DFT results

- SrAgZn (Imm2): r²SCAN nearest neighbours (Ag–Zn) 2.71 Å, nearest neighbours (Sr–Zn) 3.24 Å, nearest neighbours (Sr–Ag) 3.27 Å
- CaZr2Ir2 (I4/mmm): r²SCAN nearest neighbours (Ir–Ir) 2.56 Å, nearest neighbours (Zr–Ir) 2.69 Å, nearest neighbours (Ca–Ir) 3.44 Å